When gaseous Zr(NMe2)3(SMe) (name: tris(dimethylamido)(methanethiolato)zirconium) is calculated with ωB97X-D3(BJ), the stockholder (Hirshfeld) charge on Zr is 0.60 e, the lowest Hirshfeld group charge among the N(CH3)2 ligands is -0.13 e, the highest Hirshfeld charge on an NMe2 ligand is -0.10 e and the Hirshfeld charge on the methanethiolato ligand is -0.24 e.